{"formula": "RaMnH9", "sg": "P6_3/mmc", "xc": "r2SCAN", "average Bader charge of Ra [e]": 1.61, "average Bader charge of Mn [e]": 0.78, "average Bader charge of H [e]": -0.27}
{"formula": "BaPdIn4", "sg": "Cmcm", "xc": "r2SCAN", "mean Bader basin volume V_Bader of Ba [Å^3]": 26.9, "mean Bader basin volume V_Bader of Pd [Å^3]": 23.0, "mean Bader basin volume V_Bader of In [Å^3]": 26.6}
{"formula": "C10H5FN2", "sg": "P-1", "xc": "r²SCAN with spin–orbit coupling", "spin-splitting energy ΔE (VB) [meV]": 0.00, "coefficient α of the SOC-induced valence-band spin splitting [eV Å]": 0.00, "SOC-induced conduction-band spin splitting [meV]": 0.00, "spin-splitting coefficient α_CB [eV Å]": 0.00}
{"formula": "CaAg2TeS4", "sg": "Imma", "xc": "HSE06", "calculated minimum direct band gap [eV]": 0.46, "calculated fundamental gap including spin–orbit effects [eV]": 0.26, "calculated smallest same-k valence-to-conduction gap with SOC [eV]": 0.48}
{"formula": "RuZn3", "sg": "Pm-3m", "xc": "r2SCAN", "L* value": 66, "a* value": -2, "CIE 1976 b* coordinate": -6, "metric chroma C*_ab": 6}
{"formula": "IrAu8", "sg": "I4/mmm", "xc": "r2SCAN", "product of resistivity and electron mean free path along the least favourable axis [×10⁻¹⁶ Ω m²]": 10.9}
{"formula": "Y2FeB6", "sg": "Pbam", "xc": "r2SCAN", "spectral reflectance R(λ) at 450 nm [%]": 45, "spectral reflectance R(λ) at 550 nm [%]": 46, "spectral reflectance R(λ) at 633 nm [%]": 48, "spectral reflectance R(λ) at 650 nm [%]": 48}
{"formula": "YTi2Rh3", "sg": "P4/mmm", "xc": "r2SCAN", "imaginary part of the interband dielectric function at 3 eV": 18, "imaginary part of the interband dielectric function at 5 eV": 11}
{"formula": "KBeP3O9", "sg": "P2_12_12_1", "xc": "r2SCAN", "formation energy from the elements [eV/atom]": -2.49}
{"formula": "EuRe2O8", "sg": "P-3m1", "xc": "HSE06", "calculated VBM–CBM gap [eV]": 1.05}
{"formula": "LiAuBr4", "sg": "P2_1/c", "xc": "r²SCAN+rVV10 shifted to the HSE06 gap", "RI at 589 nm (along b)": 2.63, "index of refraction at 589 nm for light polarized 9° from the c-axis": 2.97, "index of refraction at 589 nm approximately perpendicular to the bc-plane": 3.30}
{"formula": "CH6LiN5O5", "sg": "P21/c", "xc": "r²SCAN+rVV10", "formation energy from the elements [eV/atom]": -0.63}
{"formula": "CaYRh2As2", "sg": "P-3m1", "xc": "r2SCAN", "spectral reflectance R(λ) at 450 nm [%]": 49, "spectral reflectance R(λ) at 550 nm [%]": 46, "spectral reflectance R(λ) at 633 nm [%]": 58, "spectral reflectance R(λ) at 650 nm [%]": 60}
{"formula": "monoclinic HfMo2O8", "sg": "C2/c", "xc": "r2SCAN", "Hf 5d orbital occupancy per atom": 1.6, "occupied Hf 5d band center relative to the valence band maximum [eV]": -3.25, "Mo 4d orbital occupancy per atom": 3.3, "occupied Mo 4d band center relative to the valence band maximum [eV]": -3.81, "O 2p orbital occupancy per atom": 4.7, "occupied O 2p band center relative to the valence band maximum [eV]": -2.18}
{"formula": "AgIrSbO6", "sg": "P-31c", "xc": "r2SCAN", "principal EFG component V_zz at the Ag site [×10²¹ V/m²]": 1.47, "asymmetry parameter of the electric field gradient at Ag": 0.91, "principal EFG component V_zz at the Sb site [×10²¹ V/m²]": 7.15, "asymmetry parameter of the electric field gradient at Sb": 0.12, "Sb quadrupolar coupling constant C_Q (absolute value) [MHz]": 93.9, "highest Sb NQR frequency [MHz]": 28.1}
{"formula": "C15H12Cl2N2O2", "sg": "P-1", "xc": "HSE06", "calculated minimum direct band gap [eV]": 3.47, "calculated fundamental gap including spin–orbit effects [eV]": 3.47}
{"formula": "Ca2PdPt3Ge4", "sg": "P-4m2", "xc": "r2SCAN", "Ge 4p orbital occupancy per atom": 3.0, "occupied Ge 4p band center relative to the Fermi level [eV]": -3.77}
{"formula": "Mg2TaNi3Sb3", "sg": "Cc", "xc": "r2SCAN", "shortest Ta–Ni distance [angstrom]": 2.47, "shortest Ni–Sb distance [angstrom]": 2.56, "shortest Mg–Ni distance [angstrom]": 2.63}
{"formula": "Y3Ga4", "sg": "Cmcm", "xc": "r2SCAN", "absorption cross section per unit volume of a small sphere in water from 400 to 700 nm [μm²/μm³]": 16, "absorption cross section per unit volume of a small sphere in water from 700 to 1350 nm [μm²/μm³]": 7.1}
{"formula": "LuSn2", "sg": "Cmcm", "xc": "r2SCAN", "density of states at the Fermi level [per eV per atom]": 0.37}
{"formula": "BaYIn2", "sg": "P4/mmm", "xc": "r2SCAN", "L* value": 82, "a* value": -1, "CIE 1976 b* coordinate": 6, "metric chroma C*_ab": 6}
{"formula": "PtCuZn", "sg": "Imm2", "xc": "r2SCAN", "L* value": 81, "a* value": 1, "CIE 1976 b* coordinate": 5, "metric chroma C*_ab": 5}
{"formula": "Sr3Bi2Se6", "sg": "R-3m", "xc": "r²SCAN+rVV10", "electron eff. mass (ab plane) [m_e]": 0.25, "electron effective mass along the c axis [m_e]": 1.3}
{"formula": "Ca2LaNi3Pt6", "sg": "R-3m", "xc": "r2SCAN", "product of resistivity and electron mean free path along the least favourable axis [×10⁻¹⁶ Ω m²]": 26.4, "spin polarization of the current [%]": -5}